Compound & System & Method & Remark & Result \\
\hline
amorphous In-Ga-Zn-O (In:Ga:Zn = 2:1:2) & In atom (neighbours O at 2.05, 2.07, 2.11 and 2.12 Å; nearest metal Zn at 2.95 Å; 2.16 Å from the defect) at an O vacancy (charge +1; the missing O was bonded to 3 In; nearest metals In at 2.1 Å, In at 2.2 Å, In at 2.6 Å, In at 3.3 Å and Zn at 3.5 Å) & LAK on r2SCAN geometries & a learned potential made the glass; this form is never the stable one in HSE06 & integrated s spin density within the atom's PAW sphere 0.012 electrons; l = 1 projected spin population in the atom's PAW augmentation sphere 0.007 electrons; spin-up minus spin-down d occupation in the atom's PAW sphere 0.005 electrons \\
sinoite (Si$_{2}$N$_{2}$O) & complex of substitutional F on the O site and an O vacancy defect, charge +1, atom: F with 2 Si at 1.78 to 1.79 Å, part of the defect & PBEsol ΔSCF on r2SCAN geometries & such values missed their lab check, which had only other elements & F 1s XPS chemical shift vs. F on the O site (q = +1) -0.03 eV \\